Task: estimate the r2SCAN+rVV10 result for a surface O atom (bonded to Sn, and to Si of the adsorbate; accepting an H bond from O; level with the adsorbate-free surface's top heavy atom) beside the adsorbed product of the step O-H* + SiMe3(NMe2) → O-SiMe3* + HNMe2 on hydroxylated rutile SnO2(110), with 4.7 terminal OH and 4.7 bridging OH per nm² (surface coverage 0.78 nm⁻²) (remark: the product may have lower forms).
Answer: bonded O–Sn distance 2.01 Å, bond length between surface O and adsorbate Si 1.66 Å and length of the hydrogen bond accepted from oxygen, measured between H and the acceptor 1.77 Å